First-principles data

Task: estimate the PBE0-D3(BJ)//ωB97X-D3(BJ) result for the gas-phase dissociative ionization e⁻ + Ru(EtCp)Et(CO)2 → Ru(EtCp)Et(CO) + CO⁺ + 2 e⁻ (remark: not checked against measurements).
Answer: reaction threshold energy from thermochemistry at 0 K 15.62 eV

Task: estimate the HSE06 result for W substituting for Ga, with F added, near the a-Al2O3/a-InGaZnO4 interface (0.5 Å from interface 1 on the amorphous InGaZnO4 side) (remark: one site in one model; shallow levels aren't counted; includes a wider rearrangement of the stack).
Answer: lowest-formation-energy charge state across the whole amorphous InGaZnO4 band gap 2 e

Q: What does HSE06 ΔSCF on r²SCAN+rVV10 geometries give for a Cl atom (bonded to Si of the surface) of reacted TaCl5 (split into Cl4Ta (on Si) and Cl (on Si)) on bare Si(100), with buckled dimers (p(2×2)) (coverage 0.85 per nm²) (remark: its lab check passed, but had no case like this; other products may be lower)?
A: The Cl 2p3/2 core ionization energy (relative to the vacuum level of the surface with no adsorbate, calibrated using one experimental peak) is 203.94 eV.

Task: estimate the r²SCAN+rVV10 result for Al-Ta co-doped m-HfO2 (P21/c), 6.25 cat% Al and 6.25 cat% Ta (epitaxial constraint: polar phase (001), biaxial strain +2%, orientation of lowest energy for this phase, 1 SQS, Hf28Al2Ta2O64).
Answer: effective number of nearest neighbors of O 3.3 and average bond distance of O to its bonded neighbors 2.103 Å

Q: What does r²SCAN+rVV10 give for tetragonal (P42/nmc) Hf0.5Zr0.5O2 with Si on 6.25% of the cation sites (clamped to the polar phase's (111) plane at -1% biaxial strain, in its own lowest orientation, one quasi-random Hf15Zr15Si2O64 cell) (remark: the tetragonal cell is distorted, and is tetragonal only on average)?
A: The cell volume divided by the number of cation sites is 33.43 Å^3 and the average biaxial film stress σf (compressive negative) is 1.4 GPa.

Task: estimate the LAK with a full core hole on r²SCAN geometries result for an O atom (of a hydroxyl; neighbours In at 2.18 Å (which has 5 O), In at 2.23 Å (6 O), In at 2.52 Å (6 O); H at 0.970 Å; 0.97 Å from the defect) at interstitial H (charge +1; as a hydroxyl; nearest metals In at 2.6 Å, In at 2.6 Å, In at 2.8 Å, Ga at 3.3 Å and In at 3.3 Å) in amorphous InGaZnO4 (1 eV broadening, energy scale calibrated to ZnO's measured peak) (remark: such values missed their lab check; a learned potential made the glass).
Answer: oxygen K-edge XAS onset (0.25 Mb cross-section threshold) 533.23 eV, E_centroid (O K-edge XAS, 528–548 eV) 539.06 eV, X-ray absorption peak energy Ep (O K edge, 1st of 3 peaks) 535.2 eV, O K-edge NEXAFS peak energy (2nd peak out of 3) 539.8 eV and energy of the 3rd of 3 peaks in the O K-edge XAS spectrum 546.5 eV

Task: estimate the HSE06 (partly with r²SCAN force constants) + T-matrix and Boltzmann transport result for O at the N position in beta-Si3N4 (1 × 10²⁰ cm⁻³ defects of charge -1 at the N(2c) site on the C3 axis, excluding scattering by free carriers) (remark: the same calculation in r2SCAN missed its lab check on dopants that give free carriers; the defect's scattering is probably a little low; this method makes the pure crystal's conductivity far too high).
Answer: avg. phonon-defect relaxation rate 1/τ_def (f = 2 THz) 0.45 ns⁻¹, avg. phonon-defect relaxation rate 1/τ_def (f = 3 THz) 6.3 ns⁻¹, avg. phonon-defect relaxation rate 1/τ_def (f = 4 THz) 8.3 ns⁻¹, avg. phonon-defect relaxation rate 1/τ_def (f = 6 THz) 130 ns⁻¹, avg. phonon-defect relaxation rate 1/τ_def (f = 8 THz) 130 ns⁻¹ and avg. phonon-defect relaxation rate 1/τ_def (f = 12 THz) 140 ns⁻¹

Q: What does DD-PBE0 on HSE06 geometries give for Mg at the Ga position next to a Ga vacancy defect in wurtzite GaN (P6_3mc, #186) (charge -1, spin 3/2, about C1 symmetry, nucleus: Ga with 4 N at 1.89 to 1.97 Å, 1.89 Å from the atom with the most spin)?
A: The ⁶⁹Ga quadrupolar coupling constant CQ is 14.5 MHz and the N↑ − N↓ in the atom's Voronoi cell is -0.003 electrons.

Q: What does LDA on r²SCAN geometries give for slip by 1/2[1-10] on the (111) plane in GaAs (F-43m, #216) (shuffle plane, 2% in-plane biaxial compression) (remark: not checked against measurements)?
A: The unstable stacking energy, atoms relaxed only perpendicular to the fault plane is 1150 mJ/m².

Task: estimate the PBEsol result for a fully strained (unrelaxed in-plane) epitaxial V layer on Rh(100) (remark: the same calculation in r2SCAN+rVV10 missed its lab check on wetting; a layer relaxed to another structure in this method).
Answer: incremental formation energy per atom of layer 2 vs. unstrained bulk metal -0.13 eV and incremental formation energy per atom of layer 3 vs. unstrained bulk metal 0.27 eV

Q: What does optB88-vdW//rev-vdW-DF2 give for surface-bound SiH2Br2 on silicon-terminated C54-TiSi2(111) (remark: the same calculation in rev-vdW-DF2 missed its lab check on binding energies; some starts fell apart, so it may be short-lived)?
A: The harmonic free energy of adsorption at 10 Pa and 200 °C is 0.67 eV, the harmonic free energy of adsorption at 10 Pa and 300 °C is 0.93 eV and the harmonic free energy of adsorption at 10 Pa and 400 °C is 1.18 eV.

Q: What does ωB97M-V//r²SCAN+rVV10 give for SiF2 adsorbed on bare α-Al2O3(0001) (coverage 0.73 per nm², intact) (remark: not checked against measurements; partly dissociated, with a bond stretched by over 18%; at best metastable, as a reacted form is lower in r2SCAN+rVV10)?
A: The adsorption energy (negative if bound) is -1.90 eV.

Task: estimate the r²SCAN+rVV10 result for manganese cluster containing 6 atoms, supported on ruthenium(0001) (lowest-energy non-flat-lying structure) (remark: the program warned about an electronic state).
Answer: shortest Mn-Mn internuclear distance in the cluster 2.49 Å, minimum distance to surface Ru atoms 2.51 Å, cluster charge by Bader (QTAIM) partitioning 2.06 e, μ_spin(cluster), Hirshfeld 9.4 Bohr magnetons and energy to detach the cluster from the support with its shape held frozen (positive if bound) 14.29 eV

Task: estimate the ωB97X-D3(BJ) result for gaseous WCl2Br (name: bromodichlorotungsten).
Answer: distance from the tungsten centre to a ligand chlorine atom 2.247 Å, W-Br internuclear distance 2.388 Å, angle subtended at W by Br and Cl 120 degrees and Cl-W-Cl bond angle 120 degrees

Task: estimate the r²SCAN+rVV10 result for the reaction [C2H2N3]* + Ru(tmm)(CO)3 → [C2H2N3]Ru(tmm)(CO)2* + CO (Ru(tmm)(CO)3 = tricarbonyl(trimethylenemethane)ruthenium) at a full inhibitor layer of 1,2,4-triazole (bound by triazole → C2H2N3* + ½ H2; 5.6 per nm²), less one molecule per cell, on clean TiN (100) facet (A = 1.78 nm² per cell) (remark: its electronic state is in doubt).
Answer: Bader partial charge on the reacting N atom in the transition-state structure -1.26 e, Bader partial charge on the reacting Ru atom in the transition-state structure 0.97 e and Bader partial charge on the reacting C atom in the transition-state structure 1.11 e

Q: What does r²SCAN with HSE06 band edges give for Sb at the P position in zincblende GaP (μi = μi(pure element) for every species) (remark: not checked against measurements)?
A: The defect formation energy with EF halfway between the VBM and CBM is 1.17 eV and the most stable charge state with the Fermi level at midgap is 0.00 e.

Q: What does PBEsol ΔSCF on r²SCAN+rVV10 geometries give for an F atom (bonded to Si of the surface) of reacted F2 (split into CH3F (with CH3 from the slab, with no bond to the surface) and F (on Si)) on α-cristobalite SiO2(101) with a surface Si–CH3 density of 4.9 nm⁻² (adsorbate coverage of 0.61 per nm²) (remark: not checked against measurements; other products may be lower)?
A: The chemical shift ΔEb of the fluorine 1s binding energy relative to fluorine bonded to fluorine in F2 vapour is -5.27 eV.

Q: What does ωB97M(2)//PBE0-D3(BJ) give for the gas-phase reaction MoBr3 → MoBr2 + Br?
A: The bond dissociation enthalpy (BDE) at 298 K is 325.4 kJ/mol.

Task: estimate the ωB97M-V/SMD//B3LYP-D4 with no outer waters and a literature proton hydration energy result for the binding of HCO3⁻ to [Ti(OH)4(H2O)2] in water with uptake of one H⁺ to form [Ti(HCO3)(OH)3(H2O)2] and H2O (ligand, in any protonation state: carbonate) (remark: not checked against measurements, and ωB97M-V/SMD's mean absolute error on binding constants is 8.1 log units).
Answer: base-10 logarithm of the equilibrium constant at 25 °C 7.7 and ΔG° of reaction at 25 °C -43.8 kJ/mol

Q: What does r²SCAN + transition-state theory give for a-In-Ga-Zn-O (In:Ga:Zn = 2:1:1) containing an H_i defect (sample #4, 171 atoms) (remark: a learned potential made the glass; the activation energy is too high, to judge by measurements)?
A: The lg(D / cm² s⁻¹) at 100 °C for q = +1 is -16.5, the lg(D / cm² s⁻¹) at 200 °C for q = +1 is -13.5, the lg(D / cm² s⁻¹) at 300 °C for q = +1 is -11.6 and the lg(D / cm² s⁻¹) at 400 °C for q = +1 is -10.3.

Task: estimate the r²SCAN ΔSCF on r²SCAN+rVV10 geometries result for an O atom (in CH3O3S; bonded to S; accepting an H bond from O) of reacted MeSO3H (split into CH3O3S (on Zr) and H (on O)) on (-111)-oriented monoclinic ZrO2 after surface hydroxylation (4.5 × 10¹⁴ OH/cm² in bridging sites) (adsorbate coverage of 0.75 per nm²) (remark: not checked against measurements; other products may be lower).
Answer: core-level shift (CLS) of O 1s with respect to O bound to S in the free methanesulfonic acid molecule -1.38 eV, initial-state part of the O 1s shift (relative to O bonded to S in gaseous MeSO3H) 0.13 eV and final-state (screening) part of the O 1s shift (relative to O bonded to S in gaseous MeSO3H) -1.51 eV

Task: estimate the transition-state theory on rev-vdW-DF2//r²SCAN+rVV10 result for MoCl5 adsorbed on a full inhibitor layer of aniline (bound by aniline → C6H6N* + ½ H2; 2.6 per nm²) on bare molybdenum(110) (A = 1.54 nm² per cell) (remark: not checked against measurements; each molecule is taken to wait as the bound ion; the adsorbed precursor is ionized, so this holds only at about one per cell; with estimated vibrations).
Answer: Arrhenius activation energy of molecular desorption at 400 °C 1.70 eV, decadic logarithm of the molecular desorption rate constant in s⁻¹ at 250 °C 0.5, decadic logarithm of the molecular desorption rate constant in s⁻¹ at 400 °C 4.1 and decadic logarithm of the molecular desorption rate constant in s⁻¹ at 550 °C 6.4

Q: What does HSE06 on r²SCAN+rVV10 geometries give for Gd-doped polar orthorhombic Hf0.5Zr0.5O2 (Pca2₁) with Gd on 12.5% of cation sites and charge-compensating vacancies on 3.12% of O sites ((001) film, in-plane biaxial strain 0%, a single quasi-random Hf14Zr14Gd4O62 configuration) (remark: not checked against measurements; 4f levels left out)?
A: The calculated electronic band gap (counting any defect levels) is 5.3 eV.

Task: estimate the optB88-vdW//rev-vdW-DF2 result for the reaction 4/9 CoAl(s) + AlH(CH3)2(g) → 2/9 Co2Al5(s) + 1/12 Al4C3(s) + 7/4 CH4(g) (remark: this method missed its lab check, putting depositions too far uphill).
Answer: reaction energy (electronic) -1.71 eV, reaction free energy at 200 °C with each gas at 1 bar -1.71 eV, reaction free energy at 300 °C with each gas at 1 bar -1.73 eV and reaction free energy at 400 °C with each gas at 1 bar -1.74 eV

Task: estimate the r²SCAN+rVV10 result for the etch step *Hf + *OH + HBr(g) → *Hf-Br + H2O(g) (HBr turning OH into H2O) on monoclinic HfO2(001), hydroxylated, with 7.6 bridging OH groups per square nanometre (surface area of 1.06 nm² per cell).
Answer: product-state length of the new Hf-Br bond 2.69 Å

Task: estimate the harmonic transition-state theory on rev-vdW-DF2 result for the step c-[C(CH2CH3)(SiH)CHCHCHCH](ad) → c-[C(CH2CH3)(Si)CHCHCHCH](ad) + H(ad) on the Si-terminated (011) facet of IrSi (b < a < c) (remark: this method missed its lab check on barriers).
Answer: decadic logarithm of the forward rate coefficient in s⁻¹ at 200 °C 10.6, decadic logarithm of the forward rate coefficient in s⁻¹ at 300 °C 11.1, decadic logarithm of the forward rate coefficient in s⁻¹ at 400 °C 11.5 and common logarithm of the rate constant of the back reaction in s⁻¹ per site, at 300 °C and unit coverages 12.1

Q: What does r²SCAN+rVV10 give for the reaction SiH2* → SiH* + H* (decomposition of an adsorbed fragment; the group's H moves to a surface Ge atom that is two bonds from its site) bridging the two atoms of one dimer (Ge and Ge) on otherwise clean Si(001)-2×1, with its top layer of Ge (2.36 nm² cell) (remark: the path was followed in a higher electronic state)?
A: The difference in zero-point energy between products and reactants (products minus reactants) is -0.03 eV.

Q: What does r²SCAN+rVV10 give for Er-doped polar orthorhombic Hf0.5Zr0.5O2 (Pca2₁) with Er on 6.25% of cation sites and charge-compensating vacancies on 1.56% of O sites ((111) layer strained biaxially by -2%, random alloy modelled by a single Hf15Zr15Er2O63 SQS, no domain walls, long axis as 1 and polarization direction as 3, fluorite taken as the nonpolar reference) (remark: not checked against measurements)?
A: The elastic constant C11 is 416 GPa, the elastic constant C22 is 402 GPa, the elastic constant C33 is 390 GPa, the elastic constant C23 is 138 GPa, the elastic constant C13 is 142 GPa and the elastic constant C12 is 180 GPa.

Task: estimate the transition-state theory on optB88-vdW//r²SCAN+rVV10 result for the reaction B2H6 → B2H5* + H* on adsorbate-free Ge(100) with p(2×2) dimer buckling (1.28 nm² supercell, gas pressure 10 Pa) (remark: r2SCAN+rVV10 missed its lab check on sticking probabilities; a lower path may exist; other bonds change too; the product can fall back, so it assumes a further step that takes 1 s).
Answer: log₁₀ of the net reaction rate per surface site (s⁻¹) at 150 °C, side reactions ignored -1.8, log₁₀ of the net reaction rate per surface site (s⁻¹) at 250 °C, side reactions ignored -2.5, log₁₀ of the net reaction rate per surface site (s⁻¹) at 350 °C, side reactions ignored -3.9 and log₁₀ of the net reaction rate per surface site (s⁻¹) at 450 °C, side reactions ignored -4.9

Q: What does r²SCAN ΔSCF on HSE06 geometries give for a C atom (bonded to 4 Si at 1.74 to 1.84 Å; 2.2 Å from the defect's centre; 1.8 Å into the 4H-SiC from the interface at the Si face (0001) of 4H-SiC) at a C dangling bond (backed by three Si, a C adatom over a second-layer C) (charge 0; spin moment 1 μB; 0.4 Å into the amorphous SiO2 from the interface at the Si face (0001) of 4H-SiC) in a stack of SiO2/4H-SiC stack with (0001) and (000-1) interfaces (model 2) (remark: atoms' shifts narrowly missed their lab check; one small model of the interface; the mean of any spin-split line)?
A: The C 1s BE shift vs. the same atom without the defect is 0.27 eV.

Task: estimate the r2SCAN result for the coincidence interface of Al3Sc(111) with Ti-terminated TiN(111) (domain-matched at 1:4 surface unit cells, 0° twist, TiN carrying strains of -3.4% and -3.4%) (remark: not checked against measurements; an idealized interface; the partner is strained, as a thick film wouldn't be).
Answer: work of cleavage in Al3Sc, interfacial layer retained at the interface 2.72 J/m²

Q: What does r²SCAN+rVV10 give for the reaction Si-Si + H2O → Si-OH + H-Si of one molecule with one Si-Si bond in a-Si:H with 10 at.% H (H12Si108 model) (at one 2.45 Å bond picked for a low transition state, with the attacked Si bonded to 1 H and 3 Si, and the leaving Si to 4 Si at angles of 109°, 119° and 122° to the bond, in the product) (remark: a learned potential made the glass)?
A: The separation between the attacked Si and the departing Si is 3.99 Å, the distance of the molecule's oxygen atom from the attacked silicon atom is 1.67 Å, the distance of the transferred hydrogen atom from the molecule's oxygen atom is 4.27 Å and the Si(leaving)–H(transferred) distance is 1.49 Å.